{"compound": "gas-phase reaction Mg(acac)2 → Mg(acac) + acac", "system": "acac: acetylacetonato", "method": "ωB97M(2)//PBE0-D3(BJ)", "remark": "not checked against measurements", "bond dissociation enthalpy at 298 K [kJ/mol]": 515.2}
{"compound": "3-atom Ir cluster on bare bixbyite In2O3(111)", "system": "best structure found, including reacted configurations", "method": "r2SCAN+rVV10", "remark": "it reacts with the surface, and a lower structure may well be missing", "shortest Ir-Ir distance within the cluster [Å]": 2.43, "shortest distance to a surface O atom [Å]": 1.81, "net Bader charge on the cluster [e]": 0.19, "net Hirshfeld spin moment on the cluster [μB]": 0.6, "adhesion energy against the free cluster frozen in this shape (positive if bound) [eV]": 8.59}
{"compound": "*SiCl → *Cl + *Si on Rh(211), Si precoverage 23.4 atoms/nm²", "system": "slab area 1.07 × 10⁻¹⁴ cm² per cell", "method": "rev-vdW-DF2", "remark": "this method missed its lab check on clean surfaces' barriers; the surface itself rearranges; the layer rearranges into a lower form than its reference; an adsorbed state may be short-lived; the layer has a lower arrangement that the search missed; the barrier may be far too high, as the path may not begin at the reactant's lowest pose; counts from the reactant's rearranged layer; the top may be too high, as its layer is in a higher form than the reactant's; only an estimate, as no saddle converged", "activation barrier from the adsorbed reactant [eV]": 0.58}
{"compound": "gas-phase reaction AlH2(NHMe) → AlH3 + HN=CH2", "method": "transition-state theory on PBE0-D3(BJ)", "remark": "not checked against measurements; the saddle lies below the separated products", "log10 of the high-pressure rate constant in s⁻¹ (200 °C)": -6.5, "log10 of the high-pressure rate constant in s⁻¹ (300 °C)": -2.4, "log10 of the high-pressure rate constant in s⁻¹ (400 °C)": 0.5}
{"compound": "O vacancy near the amorphous Al2O3/amorphous InGaZn4O7 interface", "system": "a-InGaZn4O7 side, 3.7 Å from interface 1, local coordination 1 In + 3 Zn, Fermi level at the valence band maximum of a-InGaZn4O7, O2 molecule reference", "method": "HSE06", "remark": "one site in one model; not converged with the cell's size; a lower structure may be missing; not checked against measurements", "formation energy (charge +2) [eV]": -1.05}
{"compound": "the gas-phase oxidative addition Ir(EtCp) + CH3OH → IrH(CH3O)(EtCp)", "method": "ωB97X-D3(BJ)", "Hirshfeld charge on the Ir in the product [e]": 0.17}
{"compound": "Cu_i in a-Si:H ([H] = 10 at.%)", "system": "+1 charge state, Fermi level at the middle of the gap, averaged over supercells using the most stable site in each", "method": "HSE06 on r2SCAN geometries", "remark": "not checked against measurements; a learned potential made the glass; the glass settled further in some cells", "solution energy (against a free Cu atom) [eV]": -3.00}
{"compound": "SiHCH3* on Si-terminated NbSi2(10-12)", "method": "rev-vdW-DF2", "remark": "this method missed its lab check", "formation energy (against CH4(g), SiH4(g) and H2(g)) [eV]": -0.75}
{"compound": "NH3 adsorbed on Ir(111)-(2×2)-O with 0.25 ML O in fcc hollows", "system": "associative (non-dissociative) adsorption at 0.98 nm⁻²", "method": "RPBE", "shortest bond from adsorbate N to surface Ir [Å]": 2.18}
{"compound": "isolated neutral B–Al atom pair", "system": "pair energy minus the sum of the isolated-atom energies, lowest state found", "method": "scalar-relativistic MP2", "remark": "not checked against measurements", "interaction energy (0.3 Å apart) [eV]": 747.4, "interaction energy (0.35 Å apart) [eV]": 532.9, "interaction energy (0.4 Å apart) [eV]": 384.9, "interaction energy (0.45 Å apart) [eV]": 281.9, "interaction energy (0.5 Å apart) [eV]": 209.6, "interaction energy (0.6 Å apart) [eV]": 121.8}
{"compound": "reaction Ti(N(CH3)2)3(Cp)* → Ti(N(CH3)2)2(Cp)* + N(CH3)2* on Si-terminated C49-TiSi2(021) (axes a < c < b)", "method": "rev-vdW-DF2", "remark": "this method puts whole depositions too far uphill", "reaction energy (each species adsorbed separately) [eV]": -1.57}
{"compound": "the reaction CpH* → (Cp)* + H* on Al/Ir-terminated IrAl(110)", "method": "harmonic transition-state theory on RPBE//rev-vdW-DF2", "log10 of the forward rate constant in s⁻¹ (200 °C)": 2.8, "log10 of the forward rate constant in s⁻¹ (300 °C)": 4.6, "log10 of the forward rate constant in s⁻¹ (400 °C)": 5.9, "log10 of the backward rate constant in s⁻¹ (300 °C, per site at unit coverages)": 3.8, "log10 of the reaction probability per collision from the gas (300 °C)": -7.2}
{"compound": "gas-phase DEA reaction CFCl + e⁻ → CF + Cl⁻", "method": "PBE0-D3(BJ)//ωB97X-D3(BJ)", "remark": "not checked against measurements", "thermochemical threshold energy at 0 K [eV]": -0.06}
{"compound": "isolated neutral Mn–La atom pair", "system": "lowest-energy electronic solution found, classical scattering integral over the repulsive part of the pair potential, energy as ECM", "method": "scalar-relativistic r2SCAN", "remark": "not checked against measurements", "momentum-transfer cross section (at 100 eV) [Å²]": 4.03, "momentum-transfer cross section (at 300 eV) [Å²]": 2.65, "momentum-transfer cross section (at 1000 eV) [Å²]": 1.49, "momentum-transfer cross section (at 3000 eV) [Å²]": 0.793}
{"compound": "Ti(N(CH3)2)Cp adsorbed on Si-terminated TiSi(210) (axes b < c < a)", "method": "rev-vdW-DF2", "longest C-C bond length within the adsorbate [Å]": 1.43}
{"compound": "hydrogen-terminated silicon (110) with one Si-H bond per top-layer atom", "system": "etch step (*Si)(*SiH)SiCl2 + HCl(g) → (*Si)SiCl3 + *SiH2 (HCl breaking the Si-Si chain bond; once the site has reacted with 1 HCl), simulation box with 1.25 nm² in-plane area", "method": "HSE06-D3(BJ)//r2SCAN+rVV10", "remark": "its k-points omit Γ, so the gap may be too wide", "calculated gap of the thin slab with its surface states (before the step) [eV]": 2.47, "highest occupied level of the slab (before the step, relative to vacuum) [eV]": -5.81, "lowest unoccupied level of the slab (before the step, relative to vacuum) [eV]": -3.34, "calculated gap of the thin slab with its surface states (at the transition state) [eV]": 2.12, "calculated gap of the thin slab with its surface states (with the products adsorbed) [eV]": 2.11}